DFT results

compound, symmetry, functional, result
Gd2 O7 Zr2, "P21/c, monoclinic", r2SCAN shifted to the HSE06 gap, refractive index at long wavelengths 2.03; electronic permittivity 4.12; refractive index at 589 nm 2.07; birefringence at long wavelengths 0.031; birefringence at 589 nm 0.033; Abbe number 40
RbPdF3, Pm-3m, r2SCAN shifted to the HSE06 gap, refractive index at long wavelengths 1.88; electronic permittivity 3.52; refractive index at 589 nm 1.98; Abbe number 10; onset of direct absorption at 1 per μm 4.03 eV; theoretical onset above band gap 0.42 eV
Bi3 Cu1 O6, "P2/m, monoclinic", r2SCAN shifted to the HSE06 gap, refractive index at long wavelengths 2.67; electronic permittivity 7.11; refractive index at 589 nm 2.46; birefringence at long wavelengths 0.309; birefringence at 589 nm 0.877; onset of direct absorption at 1 per μm 1.59 eV
I1 Mg1 Na1 Ni1 O6, "P312, trigonal", r2SCAN shifted to the HSE06 gap, refractive index at long wavelengths 1.77; electronic permittivity 3.12; refractive index at 589 nm 1.79; birefringence at long wavelengths 0.004; birefringence at 589 nm 0.002; Abbe number 41